crystal  space group  system  theory  E_surf [J/m2]
A15 V3Pt  Pm-3n  (221) surface  r²SCAN  2.87
ThRe₂Al₁₀  Cmcm  (110) surface  r²SCAN  1.65
LiTi₂S₄  C2/m  (311) surface  r²SCAN+rVV10  0.56
FePt5  Cmmm  (010) surface  r²SCAN  1.87
SrB2S4  P21/c  (010) surface  r²SCAN  0.25
Cd3TeSe2  P3m1  (11-21) surface  r²SCAN+rVV10  0.45
TbCrTeO6  P-31c  (10-12) surface  r²SCAN+U  1.33
Cs2LiGa3F12  R-3m  (12-32) surface  r²SCAN  0.51